Computed values

Crystal & Space group & Functional & Result \\
\hline
tetragonal Au2Sc & I4/mmm, tetragonal & r²SCAN & magnitude of e²qQ/h at the Au site 217 MHz; max. NQR freq. (Au) 109 MHz \\
trigonal AuBa6Pd & P-31c, trigonal & r²SCAN & magnitude of e²qQ/h at the Pd site 7.82 MHz; max. NQR freq. (Pd) 2.35 MHz; electric field gradient V_zz at Au 1.90 ×10²¹ V/m²; (V_xx − V_yy)/V_zz at the Au site 0.00; magnitude of e²qQ/h at the Au site 25.1 MHz; max. NQR freq. (Au) 12.6 MHz \\
tetragonal IrNb5Ta2 & I4/mmm, tetragonal & r²SCAN & magnitude of e²qQ/h at the Ir site 178 MHz; max. NQR freq. (Ir) 88.8 MHz \\
rhombohedral CaCl6HgLi2 & R3, rhombohedral & r²SCAN & magnitude of e²qQ/h at the Hg site 60.2 MHz; max. NQR freq. (Hg) 30.1 MHz \\
orthorhombic AuCuZn5 & Imma, orthorhombic & r²SCAN & magnitude of e²qQ/h at the Au site 153 MHz; max. NQR freq. (Au) 76.9 MHz \\
trigonal IIrO6Sr & P312, trigonal & r²SCAN & magnitude of e²qQ/h at the Ir site 60.9 MHz; max. NQR freq. (Ir) 30.4 MHz \\
rhombohedral IrNi2Pt2 & R-3m, rhombohedral & r²SCAN & magnitude of e²qQ/h at the Ir site 86.0 MHz; max. NQR freq. (Ir) 43.0 MHz; electric field gradient V_zz at Pt 1.87 ×10²¹ V/m²; (V_xx − V_yy)/V_zz at the Pt site 0.00 \\
tetragonal AuBa2Rh3Sn4 & P-4m2, tetragonal & r²SCAN & magnitude of e²qQ/h at the Au site 188 MHz; max. NQR freq. (Au) 93.8 MHz \\
tetragonal Co2LaZn9 & I4_1/amd, tetragonal & r²SCAN & magnitude of e²qQ/h at the Co site 58.7 MHz; max. NQR freq. (Co) 12.3 MHz \\
monoclinic BaIrSn & C2/m, monoclinic & r²SCAN & magnitude of e²qQ/h at the Ir site 522 MHz; max. NQR freq. (Ir) 265 MHz \\
tetragonal AuGe3Ir4La2 & P-4m2, tetragonal & r²SCAN & magnitude of e²qQ/h at the Au site 40.0 MHz; max. NQR freq. (Au) 20.0 MHz \\
monoclinic AuPdZn4 & C2/m, monoclinic & r²SCAN & magnitude of e²qQ/h at the Au site 171 MHz; max. NQR freq. (Au) 85.7 MHz \\
Cs2Hg2GeBr4 & I4/mmm & r2SCAN+rVV10 & magnitude of e²qQ/h at the Hg site 210 MHz; max. NQR freq. (Hg) 105 MHz \\
Ca2PdAu & P21/m & r²SCAN & magnitude of e²qQ/h at the Au site 212 MHz; max. NQR freq. (Au) 111 MHz \\
monoclinic AuBa4Br2Ir & P2/m, monoclinic & r2SCAN+rVV10 & magnitude of e²qQ/h at the Au site 173 MHz; max. NQR freq. (Au) 99.5 MHz \\
orthorhombic IrKO6Te & Imma, orthorhombic & r²SCAN & magnitude of e²qQ/h at the Ir site 601 MHz; max. NQR freq. (Ir) 303 MHz \\